{"compound": "amorphous In-Ga-Zn oxide (In:Ga:Zn = 2:3:1)", "system": "Ga atom (bonded to 4 O; 2.90 Å from the defect) at interstitial H (charge +1; as a hydroxyl; nearest metals Ga at 2.4 Å, Ga at 2.5 Å, Ga at 2.9 Å, Ga at 2.9 Å and In at 3.4 Å)", "method": "r²SCAN", "remark": "not checked against measurements; a learned potential made the glass; without the cell's charged background, about 0.2 eV higher per unit of positive charge; with the core hole its sign may differ", "initial-state gallium 1s core-electron binding energy minus its mean value in the film without defects [eV]": 0.34, "initial-state ΔBE(Ga 1s) vs. the same atom without the defect [eV]": 0.16}
{"compound": "amorphous indium gallium zinc oxide with an atomic ratio of In:Ga:Zn = 1:4:1", "system": "Ga atom (bonded to 4 O; 3.65 Å from the defect) at an O vacancy (charge 0; the missing O was bonded to 1 In, 1 Ga and 2 Zn; nearest metals Zn at 1.7 Å, In at 1.7 Å, Zn at 1.8 Å, Ga at 2.4 Å and Ga at 3.6 Å)", "method": "r²SCAN", "remark": "not checked against measurements; a learned potential made the glass; with the core hole its sign may differ", "initial-state gallium 1s core-electron binding energy minus its mean value in the film without defects [eV]": 0.27, "initial-state ΔBE(Ga 1s) vs. the same atom without the defect [eV]": 0.32}